Calculated properties

When extra H atom at an interstitial site near the amorphous ZrO$_{2}$/amorphous Al$_{2}$O$_{3}$ interface (z = 0.3 Å into a-Al$_{2}$O$_{3}$ (z = 0 at interface 2), nearest bonded atoms 1 O at q = +1 and 2 Zr at q = -1) is calculated with HISS (remark: one site in one model; the same calculation in HSE06 missed its lab check), the trap energy E$_{T}$ − E$_{V}$ for the +1/-1 transition, with respect to the a-ZrO$_{2}$ valence band is 4.13 eV.

We ran DFT-r2SCAN on an O vacancy near the interface of amorphous ZrO2 on amorphous SiO2 (4.0 Å into the amorphous ZrO2 from interface 2, at a site bonded to 3 Zr) (remark: one site in one model; the same calculation in HSE06 missed its lab check) and found that its trap energy E$_{T}$ − E$_{V}$ for the +1/0 transition, with respect to the a-ZrO$_{2}$ valence band is 2.78 eV.